Calculated properties

Calculations on CoNiAs2 (P-3m1) with SevenNet-l3i5 (machine-learned potential) yield a formation energy of -0.29 eV atom⁻¹.
Calculations on CdCaI4 (P2/m, #10) with PBE+D3(BJ) (remark: doubtful) yield a hole conductivity effective mass (directional harmonic mean) of 0.831 m0.
Calculations on MgZnF4 (P-421m) with HSE06 hybrid DFT yield a calculated energy gap of 7.10 eV.
With optB88-vdW, we obtain for a neutral H interstitial defect in ordered Sn0.1875Si0.1875Ge0.625 (Imm2, #44) (32 atoms per supercell, pure elements as reference) (remark: doubtful: it includes the strain energy of another functional's geometry) a formation energy E_f of 1.12 eV.
Calculations on L12 AlZr3 (111) (film 5.1 angstroms in thickness) with WC (remark: doubtful: it includes the strain energy of another functional's geometry) yield a surface energy of 1.81 J m-2.
With revPBE+D3(BJ), we obtain for In2Al3BN6 (P1, #1) (remark: doubtful: it includes the strain energy of another functional's geometry) a mixing energy relative to AlInN2 and AlBN2 in the Cm structure of 33.83 meV per atom.
Calculations on beta-silicon nitride (0001) (film 4.4 angstroms in thickness) with HSE06@PBE yield a calculated energy gap of 2.62 eV. When bulk Si3N4 (amorphous) is measured, the band gap is 5.0 eV (stoichiometric).
Calculations on Hf3C2N (C2/m, #12) with r2SCAN+rVV10 (remark: doubtful: it includes the strain energy of another functional's geometry) yield a formation energy of -1.55 eV atom⁻¹.
Calculations on a neutral In monovacancy in InScO3 (R-3, #148) (calculated in a cell of 40 atoms) with DFT (PBEsol) yield a total magnetic moment per cell of 3 μ_B and a largest atomic spin magnetic moment of 0.458 μ_B.
Calculations on the (001) surface of FeSb2 (Pnnm) (4.7 Å film) with DFT (PBEsol) yield a surface energy of 1.04 J m-2.
Calculations on Al2CuPt (P21, #4) with DFT (PBEsol) yield a shortest interatomic contact of 2.516 Å.
Calculations on In on the Hg site in HgKAs (P63/mmc, #194) (1 out of 8) with r2SCAN+D3(BJ) yield an energy of substitution of 0.26 eV.
Calculations on a (001) thin film of aluminum (ca. 10 Å thick) with rSCAN (remark: doubtful) yield a WF of 4.43 eV.
With DFT (PBEsol), we obtain for the (100) surface of perovskite NaSbO3 (Pnma) (5.5 Å film) an ionisation energy of 6.03 eV.
Calculations on Sc3Al2InN6 (C2/m) with optB88-vdW (remark: doubtful: it includes the strain energy of another functional's geometry) yield a mixing energy relative to ScInN2 and ScAlN2 in the C2/m structure of 50.27 meV per atom.
With r2SCAN meta-GGA, we obtain for Y3Au3Se4S2 (R3, #146) a calculated energy gap of 0.20 eV.